## Mn3ZnC [Pm-3m, no. 221], +1.2% biaxial strain in the (110) plane
MS-B86bl results
volume: 12.5 Å³/atom

## ordered Cd0.6Hg0.4Se [R3m, no. 160], on the lattice of Cd3Hg2S5
GGA-PBEsol results
remark: without LO-TO splitting
highest zone-center phonon frequency: 229 cm-1

## LiCu2Ni [P4/mmm, no. 123]
PBEsol+SOC results
remark: doubtful: it includes the strain energy of another functional's geometry
energy of mixing from LiCu3 and LiNi3 in the Pm-3m structure: -5.969 meV/atom

## Ba6CoNi2Ge3 [Cm, no. 8]
BEEF-vdW results
remark: doubtful: it includes the strain energy of another functional's geometry
energy of mixing from Ba2NiGe and Ba2CoGe in the R3m structure: 0.327 meV/atom

## 8H-silicon carbide, +1.5% uniaxial strain along [1-100]
r2SCAN0 results
calculated band gap: 3.51 eV
lab value: unstrained SiC (8H, P63mc): band gap 2.86 eV (indirect, exciton gap)

## Cu5Al [Cmmm, no. 65]
GGA-PBEsol results
remark: without LO-TO splitting
highest zone-center phonon frequency: 302 cm-1

## HfZr2TiO8 [Imm2, no. 44]
GGA-PBEsol results
lowest optical phonon at the zone centre (negative if imaginary): 51.97 cm⁻¹
mean lattice thermal conductivity at 300 K: 5.281 W/(m K)
mean lattice thermal conductivity at 300 K with a single isotope of each element: 5.300 W/(m K)

## RhAg4 [I4/m, no. 87], +1.2% uniaxial strain along [001]
GGA-PBEsol results
density of states within about 0.2 eV of the Fermi level: 0.481 states/eV per atom
energy relative to the unstrained cell: 0.560 meV/atom
uniaxial stress, positive in tension: 0.977 GPa

## Y2Pt2Te [P-6m2, no. 187], on the lattice of Y2Ni2Te
r²SCAN results
remark: doubtful: two programs disagree under PBEsol
Drude plasma energy (mean over directions): 1.553 eV

## Pt4AgTiCu4 [Pmmm, no. 47], at 10 GPa
EAM (force field) results
lowest optical phonon at the zone centre (negative if imaginary): 34.01 cm⁻¹

## Zn2SiTe4 [I-42m]
LAK results
remark: doubtful
hole mass (harmonic mean over directions): 0.608 m_e

## LaZnPN [R3m, no. 160]
MACE-MPA-0 (machine-learned potential) results
remark: doubtful: it relaxed to a cell whose proportions differ from the given one's by over 8%
volume: 20.2 Å³/atom

## TiVC [Pmn21, no. 31]
r²SCAN results
calculated band gap: 0.00 eV

## KGaSnSeS3 [P1, no. 1]
AM05 results
remark: doubtful: it includes the strain energy of another functional's geometry
formation energy: -0.68 eV/atom

## CsTlTaSI5 [Imm2]
LDA results
formation energy: -1.07 eV/atom

## MgAg2Al2 [C2/m, no. 12], at 1.5 GPa
EAM (force field) results
remark: doubtful: it relaxed to a cell whose proportions differ from the given one's by over 8%
volume: 18.0 Å³/atom

## Mg2Hf3GeO10 [Cm, no. 8]
GGA-PBEsol results
mean electron effective mass: 0.62 m_e

## NbMo4Si [Amm2, no. 38], +2% uniaxial strain along [001]
HSE results
volume: 15.3 Å³/atom

## KNaCaSn [F-43m, no. 216]
GGA-PBEsol results
hole mass (harmonic mean over directions): 0.289 m_e
shear modulus (Hill average): 16.24 GPa
Young's modulus (Hill average): 39.22 GPa
elastic constant C11: 39.93 GPa
elastic constant C12: 13.53 GPa

## MnAu2Ga [Fm-3m, no. 225], +2.4% uniaxial strain along [110]
HSE results
lowest optical phonon at the zone centre (negative if imaginary): 65.28 cm⁻¹

## Sr3Al2As4 [C2/c, no. 15]
r²SCAN results
lattice constant a: 13.55 Å
lattice constant b: 10.47 Å
lattice constant c: 6.852 Å
density: 4.213 g/cm³
mean distance to the nearest neighbour: 2.679 Å
β of the conventional cell: 90.65 °
lab value: density 4.259 g/cm³ (monoclinic, 200 K, from X-ray cell)

## YPtAu2 [P4/mmm, no. 123]
HSE results
density of states within about 0.2 eV of the Fermi level: 0.517 states/eV per atom
mean Fermi velocity: 6.069 10⁵ m/s
elastic constant C11: 150.5 GPa
elastic constant C12: 125.0 GPa
elastic constant C13: 116.7 GPa
elastic constant C33: 124.2 GPa

## Ba2SrTiSn2O9 [P-3m1, no. 164]
r2SCAN-L results
calculated band gap: 3.05 eV

## CsCl-type AlCo
MVS results
remark: doubtful
density of states within about 0.4 eV of the Fermi level: 0.468 states/eV per atom

## ZrSn2Se4Te2 [P3m1]
r2SCAN+rVV10+SOC results
density of states within about 0.2 eV of the Fermi level: 0.140 states/eV per atom

## BaRuNiGe2 [I-4m2, no. 119]
GGA-PBEsol results
density of states within about 0.2 eV of the Fermi level: 0.342 states/eV per atom
shear modulus (Hill average): 40.93 GPa
Young's modulus (Hill average): 103.2 GPa
elastic constant C11: 141.4 GPa
elastic constant C12: 61.38 GPa
elastic constant C13: 55.31 GPa

## Ba3Ta2O8 [R-3m]
r2SCAN+D3(BJ) results
mean electronic relative permittivity: 3.460
long-wavelength refractive index (mean over directions): 1.860
birefringence (extraordinary less ordinary index): 0.031

## AlB4N5 [I-4m2, no. 119], at 2.5 GPa
PET-MAD-S 1.6 (machine-learned potential) results
volume: 6.6 Å³/atom

## TiNbMo2O6 [R3]
CHGNet 0.3.0 (machine-learned potential) results
remark: doubtful: it relaxed to a cell whose proportions differ from the given one's by over 8%; without LO-TO splitting
highest zone-center phonon frequency: 569 cm-1

## Ba2CdAl2O6 [C2/m, no. 12]
r2SCAN+D3(BJ)-ATM results
lowest optical phonon at the zone centre (negative if imaginary): 18.87 cm⁻¹
mean electronic relative permittivity: 3.660
long-wavelength refractive index (mean over directions): 1.913

## HfNbSi2As2 [P4mm, no. 99]
MS1 results
formation energy: -0.61 eV/atom

## Mg2ScPt3 [P4/mmm]
SG4 results
volume: 16.0 Å³/atom